Simulation summary

[transition-state theory on HSE06-D3(BJ)//r2SCAN+rVV10] α-cristobalite SiO2(101) with 4.9 NH2 per nm², etch step (*O)3SiF + HF(g) + H2O(g) → (*O)2SiF2 + *OH + H2O(g) (HF breaking the Si-O back bond, with H2O as the proton's relay), 1.63 nm² cell (remark: r2SCAN+rVV10 missed its lab check on barriers; a proton is already shared or passed in the adsorbed state; other bonds change too; the surface is metastable, as it has a lower form): log₁₀[k(25 °C)/s⁻¹] for reaction from the adsorbed complex = -12.1, log₁₀[k(250 °C)/s⁻¹] for reaction from the adsorbed complex = -1.6, log₁₀[k(600 °C)/s⁻¹] for reaction from the adsorbed complex = 4.0